sphalerite-type CdTe, vacancy on the cadmium sublattice (VCd), charge -2, atom: Te with 3 Cd at 2.78 Å, 2.6 Å from the defect
functional: PBEsol ΔSCF on r2SCAN geometries
remark: such values missed their lab check, which had only other elements
ΔEB(Te 3d) relative to the perfect crystal: -0.88 eV

monoclinic ZrO2 (P2_1/c), tellurium substituting for oxygen (TeO), charge +2, on the O site with 3 Zr at 2.05 to 2.16 Å, atom: Te with 3 O at 2.17 to 2.64 Å and 7 Zr at 2.63 to 3.62 Å, part of the defect
functional: HSE06 ΔSCF on r2SCAN geometries
remark: such values missed their lab check, which had only other elements
Te 3d core-level shift with respect to Te_O in the 0 charge state: 2.50 eV